DFT results

When MgB2GeN4 [#121] (uniaxial strain ε = -2.4% along [100]) is calculated with r2SCAN meta-GGA, the c-axis lattice parameter is 8.453 Å, the mass density is 4.320 g/cm³, the mean nearest-neighbour (NN) spacing is 1.701 Å, the d_min(Ge–first shell) is 1.853 Å, the first-shell Ge bond distance (max.) is 1.853 Å and the mean transverse strain ε_trans is 0.764 %.

When Be2FrBO3F2 [#155] (biaxially strained by -2% in the (0001) plane) is calculated with BEEF-vdW, the volume is 15 A^3/atom.

We ran r2SCAN+rVV10 on the scandium niobium boride ScNb2B6 [#191] and found that its volume is 9 A^3/atom.

We ran r2SCAN meta-GGA on ordered CuGaSe1.5Te0.5 [#5] and found that its volume is 23 A^3/atom.

We ran r2SCAN meta-GGA on the copper zirconium phosphide Cu2ZrP2 [#164] (same cell size and shape as Cu2ZrAs2) and found that its mean nearest-neighbour (NN) spacing is 2.459 Å and its mean distance d_avg of the 7 nearest atoms from the P site is 2.565 Å.

When In4NPAs2 [#156] (biaxially strained by +1.5% in the (10-10) plane) is calculated with GFN1-xTB (tight binding), the volume is 25 A^3/atom.

When ordered In0.4Ga0.6As0.4Sb0.6 [#160] (biaxially strained by +0.5% in the (10-10) plane) is calculated with r2SCAN0, the volume is 28 A^3/atom.

When ScPtPdZn [I-4m2] is calculated with BLYP, the volume is 17 A^3/atom.